Calculated properties

formula & space group & system & theory & remark & surface energy [J/m²] \\
\hline
Ni1 Pt1 Ru2(11$\bar{2}$0) slab & R3m, rhombohedral & t$_{film}$ = 8.0 Å & GGA-PBEsol & - & 2.8 \\
Al1 In4 P3 Sb2(100) slab & I$\bar{4}$m2, tetragonal & t$_{film}$ = 4.3 Å & BEEF-vdW & doubtful: it includes the strain energy of another functional's geometry & 0.5 \\
Cr1 P1 Pd1(10$\bar{1}$0) slab & P$\bar{6}$2m, hexagonal & t$_{film}$ = 16.4 Å & GGA-PBEsol & - & 1.5 \\
Ca1 La2 Te3(10$\bar{1}$0) slab & P$\bar{3}$m1, trigonal & t$_{film}$ = 11.7 Å & PET-OMAD-S (machine-learned potential) & - & 0.8 \\
Ba2 Mn1 O6 Po1(110) slab & Fm$\bar{3}$m, cubic & t$_{film}$ = 5.8 Å & HSE06 & not the ground state; doubtful: it includes the strain energy of another functional's geometry & 0.8 \\
YPd2Ga & Pnma & (100) surface, 3.6 Å film & r2SCAN+D3(BJ)-ATM & - & 1.6 \\
Al3 Co1 Ni3 Pt1(110) slab & P4mm, tetragonal & t$_{film}$ = 8.0 Å & GGA-PBEsol & - & 2.0 \\
Ga1 Mg2(0001) slab & P6$_3$/mmc, hexagonal & t$_{film}$ = 21.6 Å & WC & doubtful: it includes the strain energy of another functional's geometry & 0.6 \\
Hf2Au8Zn & Immm & (001) surface, 12.7 Å film & r²SCAN & - & 1.4 \\
Cd1 Hg2 Mg1 Te4(11$\bar{2}$0) slab & R3m, rhombohedral & t$_{film}$ = 6.9 Å & PET-OMat-S+D3(BJ) (machine-learned potential) & - & 0.4 \\
MgCoGe & P4/nmm & (100) surface, 5.8 Å film & MACE-MPA-0 (machine-learned potential) & - & 1.2 \\
Rh1 Sn1 Te1(001) slab & P2$_1$/c, monoclinic & t$_{film}$ = 12.0 Å & GGA-PBEsol & - & 0.9 \\
Nb2Te3 & C2/m & (100) surface, 6.2 Å film & LDA & doubtful: it includes the strain energy of another functional's geometry & 0.3 \\
Sr3SiO & Pnma & (100) surface, 14.1 Å film & BEEF-vdW & doubtful: it includes the strain energy of another functional's geometry & 0.6 \\
As3 Ga3 In1 P1(010) slab & P1, triclinic & t$_{film}$ = 8.1 Å & HSE06 & - & 0.6 \\
NaLuSe2 & R-3m & (11-20) surface, 10.0 Å film & GGA-PBEsol & - & 0.8 \\